LaCoIr in #74, at a pressure of 20 GPa by MACE-MPA-0 (machine-learned potential) (remark: without LO-TO splitting) → top optical phonon 253 cm-1
AgAlSiO4 in #82 by MACE-MPA-0 (machine-learned potential) (remark: without LO-TO splitting) → top optical phonon 1037 cm-1
Mo3PtNi2 in Cmmm by SevenNet-0 (machine-learned potential) (remark: doubtful: it relaxed to a cell whose proportions differ from the given one's by over 8%; without LO-TO splitting) → top optical phonon 230 cm-1
InAlTe2 in #140 by PET-OMAD-S (machine-learned potential) (remark: without LO-TO splitting) → top optical phonon 325 cm-1
ZrTaAg8 in #12 by r²SCAN (remark: without LO-TO splitting) → top optical phonon 197 cm-1
Hf2Ti2BiSb in I4mm by r²SCAN (remark: without LO-TO splitting) → top optical phonon 297 cm-1
Mn2Fe3Al3 in Pmmm by MACE-MPA-0 (machine-learned potential) (remark: doubtful: it relaxed to a cell whose proportions differ from the given one's by over 8%; without LO-TO splitting) → top optical phonon 292 cm-1
CdBiI in #11 by r2SCAN+D3(BJ) (remark: without LO-TO splitting) → top optical phonon 163 cm-1
C2H6N10S2 in #2, at a pressure of 1.5 GPa by rVV10 (remark: without LO-TO splitting) → top optical phonon 3014 cm-1
RbNaIrF6 in P312 by SevenNet-0 (machine-learned potential) (remark: without LO-TO splitting) → top optical phonon 551 cm-1
BaSrHgPb in F-43m by GGA-PBEsol (remark: without LO-TO splitting) → top optical phonon 98 cm-1
HfTiW2Si4 in Pmmm by MACE-MPA-0 (machine-learned potential) (remark: without LO-TO splitting) → top optical phonon 367 cm-1
GdBi2O4Cl in #123 by PBE0 (remark: without LO-TO splitting) → top optical phonon 551 cm-1
Lu3NbO7 in #62 by MACE-MPA-0+D3(BJ) (machine-learned potential) (remark: without LO-TO splitting) → top optical phonon 894 cm-1
SrCu2O2 in I41/amd, on the lattice of BaCu2O2 by GGA-PBEsol (remark: without LO-TO splitting) → top optical phonon 560 cm-1
WPd2Pt in #139 by MACE-MPA-0 (machine-learned potential) (remark: without LO-TO splitting) → top optical phonon 193 cm-1